DFT results

With PBEsol, we obtain for a neutral vacancy on the vanadium sublattice (v_V) in LaVO₃ (lanthanum vanadite) (R3̄c) (periodic cell with 30 atoms) (remark: not the ground state) a mean density of states in a window of roughly ±0.4 eV centred on EF of 0.455 states/eV per atom, a spin polarization around the Fermi energy of 77.67 %, a net spin magnetic moment per cell of 6.999 μ_B and a largest local magnetic moment (spin contribution) of 1.229 μ_B.